First-principles data

An O atom (bonded to 1 In and 2 Ga; 2.64 Å from the defect) at interstitial H (charge -1; as H on metal; nearest metals Zn at 1.6 Å, Zn at 1.7 Å, Ga at 2.5 Å, Ga at 2.8 Å and In at 3.5 Å) in amorphous InGaZnO4 was studied in r2SCAN (remark: such values missed their lab check; a learned potential made the glass; usually not the lowest form at this charge; includes a lasting rearrangement of the glass), where its ¹⁷O quadrupolar coupling constant C_Q equals 5.77 MHz and its electric-field-gradient (EFG) asymmetry η equals 0.28.